compound, space group, case, functional, remark, result
Al1 Ga1 In1 N3, Cm, "(010) face, film thickness 9.8 Å", LDA, -, ionisation energy 5.55 eV
Al1 Ga1 O3, R3c, -, MACE-MPA-0 (machine-learned potential), -, volume per atom 9.3 Å3/atom
Na3LiTa4O12, R32, -, PBEsol, -, enthalpy of mixing ΔH_mix from the R-3c end members LiTaO₃ and NaTaO₃ 12.53 meV atom⁻¹
C15 CaAl₂, -, "lead atom occupying an aluminum lattice site, on 1 of 16 sublattice sites", PBEsol, doubtful: it includes the strain energy of another functional's geometry, substitution energy 0.28 eV